Simulation summary

According to PBE, a (010)-oriented surface of Zr2Ti2VN5 (Immm) (slab thickness = 8.8 Å) (remark: not the ground state) has a surface energy γ of 1.24 J m⁻².